Computed values

NbS8Ta3 (space group R3m, #160) was studied in optPBE-vdW, where its formation energy from the elements equals -1.2 eV atom⁻¹.

Within HISS, a thin (110)-oriented layer of COTi2 (about 8 Å thick, with Ni for the outermost Ti) (remark: doubtful: this k-mesh is coarse for a metal) is found to have an electron work function of 5.5 eV.

Within DFT-HSE06, a (100)-oriented Al2Au8Mg surface (space group C2/m, #12) (13.8 Å film) is found to have an electron work function of 4.6 eV.

Within DFT-r2SCAN, the (010) surface of Ga2AsSb (space group Pmn21) (16.7 Å film) is found to have an ionization potential (IP) of 4.9 eV.

An aluminum substitutional on chromium (Al_Cr) in rock-salt CrN (space group Fm-3m, #225) (25% Al) was studied in PBEsol+DMFT (remark: not the ground state), where its largest lasting magnetic moment of any d shell in the paramagnetic regime equals 2.765 μ_B and its maximum short-time (τ = 0) d-shell moment equals 2.986 μ_B.

Within DFT-PBEsol, Ni2Si2Sm (space group I4/mmm, #139) is found to have a total magnetic moment per atom of 1.2 μ_B/atom.

A neutral Te vacancy (site 1 of 5) in Hg6SeTe5 (space group Pm) (24-atom cell) was studied in DFT-HSE06, where its calculated maximum gap around the Fermi energy equals 0.347 eV and its calculated HOMO-LUMO energy gap ΔE_HL equals 0.347 eV.

Ca2W2N5 (space group C2/m) was studied in DFT-r2SCAN, where its formation energy from the elements equals -0.9 eV atom⁻¹.